Calculated properties

tetragonal CuPbSeF (P4/nmm) was studied in PET-MAD-S 1.6 (machine-learned potential), where its formation energy equals -1.18 eV/atom.

Within r2SCAN+SOC, tetragonal Al5Ti4Ir (P4/mmm) is found to have a formation energy of -0.55 eV/atom.

monoclinic Ag2SiS3 (Cc) was studied in HSE, where its formation energy equals -0.46 eV/atom.

tetragonal TiCdK2O4 (I-4) was studied in HSE (remark: doubtful: it relaxed to a cell whose proportions differ from the given one's by over 8%), where its formation energy equals -2.13 eV/atom.

Within r²SCAN, tetragonal AlLa2O2 (I4/mmm) is found to have a formation energy of -2.42 eV/atom.

ZrTe3 (P4/nmm) was studied in r²SCAN, where its formation energy equals -0.45 eV/atom.

tetragonal CO2 (P42/mnm) was studied in r2SCAN+D4, where its formation energy equals -1.35 eV/atom.

Within r²SCAN, tetragonal SnCaS2 (P4/nmm) (initial space group: Pmn21) is found to have a formation energy of -1.41 eV/atom.